formula & space group & theory & result & measured \\
\hline
Li₆Ni₃In₅GaO₁₅ & No. 15 & a learned potential, quasi-harmonic to first order, on a structure that the potential relaxed and DFT didn't & direction-averaged linear CTE at room temperature (MLIP) 13.5 ppm/K; linear thermal expansivity α averaged over 300–1000 K with a machine-learned force field 15.4 ppm/K; Grüneisen parameter γ at room temperature (MLIP) 1.62; MLIP-predicted isochoric thermal pressure coefficient at room temperature 5.34 MPa/K & - \\
Pb₄Re₆O₁₉ & No. 197 & a learned potential, quasi-harmonic to first order, on a structure that the potential relaxed and DFT didn't & direction-averaged linear CTE at room temperature (MLIP) 7.1 ppm/K; linear thermal expansivity α averaged over 300–1000 K with a machine-learned force field 8.1 ppm/K; Grüneisen parameter γ at room temperature (MLIP) 1.14; MLIP-predicted isochoric thermal pressure coefficient at room temperature 2.74 MPa/K; αa(300 K) from a machine-learned interatomic potential 7.1 ppm/K; MLIP-predicted axial thermal expansion coefficient αb at room temperature 7.1 ppm/K & - \\
La₃Ag₃Sb₄ & No. 220 & a learned potential, quasi-harmonic to first order, on a structure that the potential relaxed and DFT didn't & direction-averaged linear CTE at room temperature (MLIP) 12.5 ppm/K; linear thermal expansivity α averaged over 300–1000 K with a machine-learned force field 12.8 ppm/K; Grüneisen parameter γ at room temperature (MLIP) 1.83; MLIP-predicted isochoric thermal pressure coefficient at room temperature 2.86 MPa/K; αa(300 K) from a machine-learned interatomic potential 12.5 ppm/K; MLIP-predicted axial thermal expansion coefficient αb at room temperature 12.5 ppm/K & - \\
Ti₂CuB₃ & No. 63 & a learned potential, quasi-harmonic to first order, on a structure that the potential relaxed and DFT didn't & direction-averaged linear CTE at room temperature (MLIP) 6.7 ppm/K; linear thermal expansivity α averaged over 300–1000 K with a machine-learned force field 8.4 ppm/K; Grüneisen parameter γ at room temperature (MLIP) 1.46; MLIP-predicted isochoric thermal pressure coefficient at room temperature 4.22 MPa/K; αa(300 K) from a machine-learned interatomic potential 7.9 ppm/K; MLIP-predicted axial thermal expansion coefficient αb at room temperature 7.6 ppm/K & - \\
Mo₂Si₂O₇ & No. 12 & a learned potential, quasi-harmonic to first order, on a structure that the potential relaxed and DFT didn't & direction-averaged linear CTE at room temperature (MLIP) 2.1 ppm/K; linear thermal expansivity α averaged over 300–1000 K with a machine-learned force field 3.3 ppm/K; Grüneisen parameter γ at room temperature (MLIP) 0.48; MLIP-predicted isochoric thermal pressure coefficient at room temperature 1.13 MPa/K & - \\
Li₁₃Cr₃Mn₂Si₁₀HF₁₀ & No. 99 & a learned potential, quasi-harmonic to first order, on a structure that the potential relaxed and DFT didn't & direction-averaged linear CTE at room temperature (MLIP) 20.5 ppm/K; Grüneisen parameter γ at room temperature (MLIP) 1.65; MLIP-predicted isochoric thermal pressure coefficient at room temperature 5.50 MPa/K; αa(300 K) from a machine-learned interatomic potential 26.4 ppm/K; MLIP-predicted axial thermal expansion coefficient αb at room temperature 26.4 ppm/K; αc (300 K, MLIP) 8.9 ppm/K & - \\
Zr6PdAs2 & P-62m & a learned potential, quasi-harmonic to first order, on a structure that the potential relaxed and DFT didn't & direction-averaged linear CTE at room temperature (MLIP) 7.7 ppm/K; linear thermal expansivity α averaged over 300–1000 K with a machine-learned force field 8.0 ppm/K; Grüneisen parameter γ at room temperature (MLIP) 1.55; MLIP-predicted isochoric thermal pressure coefficient at room temperature 3.07 MPa/K; αa(300 K) from a machine-learned interatomic potential 4.9 ppm/K; MLIP-predicted axial thermal expansion coefficient αb at room temperature 4.9 ppm/K & - \\
Mo₂RuAl₄B₂ & No. 59 & a learned potential, quasi-harmonic to first order, on a structure that the potential relaxed and DFT didn't & direction-averaged linear CTE at room temperature (MLIP) 7.4 ppm/K; linear thermal expansivity α averaged over 300–1000 K with a machine-learned force field 8.6 ppm/K; Grüneisen parameter γ at room temperature (MLIP) 1.64; MLIP-predicted isochoric thermal pressure coefficient at room temperature 4.41 MPa/K; αa(300 K) from a machine-learned interatomic potential 5.6 ppm/K; MLIP-predicted axial thermal expansion coefficient αb at room temperature 7.4 ppm/K & - \\
Ba₄Os₆O₁₉ & No. 197 & a learned potential, quasi-harmonic to first order, on a structure that the potential relaxed and DFT didn't & direction-averaged linear CTE at room temperature (MLIP) 6.7 ppm/K; linear thermal expansivity α averaged over 300–1000 K with a machine-learned force field 7.9 ppm/K; Grüneisen parameter γ at room temperature (MLIP) 1.10; MLIP-predicted isochoric thermal pressure coefficient at room temperature 2.51 MPa/K; αa(300 K) from a machine-learned interatomic potential 6.7 ppm/K; MLIP-predicted axial thermal expansion coefficient αb at room temperature 6.7 ppm/K & - \\
Ti2Ta7Al6 & Cmmm & a learned potential, quasi-harmonic to first order, on a structure that the potential relaxed and DFT didn't & direction-averaged linear CTE at room temperature (MLIP) 8.4 ppm/K; linear thermal expansivity α averaged over 300–1000 K with a machine-learned force field 8.8 ppm/K; Grüneisen parameter γ at room temperature (MLIP) 1.71; MLIP-predicted isochoric thermal pressure coefficient at room temperature 3.86 MPa/K; αa(300 K) from a machine-learned interatomic potential 7.9 ppm/K; MLIP-predicted axial thermal expansion coefficient αb at room temperature 6.4 ppm/K & - \\
Mg2TiTaO6 & P1 & a learned potential, quasi-harmonic to first order, on a structure that the potential relaxed and DFT didn't & direction-averaged linear CTE at room temperature (MLIP) 6.5 ppm/K; linear thermal expansivity α averaged over 300–1000 K with a machine-learned force field 8.1 ppm/K; Grüneisen parameter γ at room temperature (MLIP) 1.12; MLIP-predicted isochoric thermal pressure coefficient at room temperature 3.19 MPa/K & - \\
Cu10Sn3 & P63/m & a learned potential, quasi-harmonic to first order, on a structure that the potential relaxed and DFT didn't & direction-averaged linear CTE at room temperature (MLIP) 18.0 ppm/K; Grüneisen parameter γ at room temperature (MLIP) 2.31; MLIP-predicted isochoric thermal pressure coefficient at room temperature 6.58 MPa/K; αa(300 K) from a machine-learned interatomic potential 18.9 ppm/K; MLIP-predicted axial thermal expansion coefficient αb at room temperature 18.9 ppm/K; αc (300 K, MLIP) 16.2 ppm/K & - \\
ScBO3 & R-3c & a learned potential, quasi-harmonic to first order, on a structure that the potential relaxed and DFT didn't & direction-averaged linear CTE at room temperature (MLIP) 4.3 ppm/K; linear thermal expansivity α averaged over 300–1000 K with a machine-learned force field 5.7 ppm/K; Grüneisen parameter γ at room temperature (MLIP) 0.86; MLIP-predicted isochoric thermal pressure coefficient at room temperature 2.22 MPa/K; αa(300 K) from a machine-learned interatomic potential 1.0 ppm/K; MLIP-predicted axial thermal expansion coefficient αb at room temperature 1.0 ppm/K & ScBO3 (calcite type, R-3c): linear thermal expansion coefficient = 9.72 10⁻⁶/K (along c, 298 K), linear thermal expansion coefficient = 1.24 10⁻⁶/K (in the basal plane, 298 K) \\
CaAl₄O₇ & No. 15 & a learned potential, quasi-harmonic to first order, on a structure that the potential relaxed and DFT didn't & direction-averaged linear CTE at room temperature (MLIP) 2.4 ppm/K; linear thermal expansivity α averaged over 300–1000 K with a machine-learned force field 3.9 ppm/K; Grüneisen parameter γ at room temperature (MLIP) 0.39; MLIP-predicted isochoric thermal pressure coefficient at room temperature 0.87 MPa/K & linear thermal expansion coefficient = 5 10⁻⁶/K (273 to 1123 K) \\
MgAl6SnSb8 & P-42m & a learned potential, quasi-harmonic to first order, on a structure that the potential relaxed and DFT didn't & direction-averaged linear CTE at room temperature (MLIP) 4.2 ppm/K; linear thermal expansivity α averaged over 300–1000 K with a machine-learned force field 4.8 ppm/K; Grüneisen parameter γ at room temperature (MLIP) 0.54; MLIP-predicted isochoric thermal pressure coefficient at room temperature 0.69 MPa/K; αa(300 K) from a machine-learned interatomic potential 4.3 ppm/K; MLIP-predicted axial thermal expansion coefficient αb at room temperature 4.3 ppm/K & - \\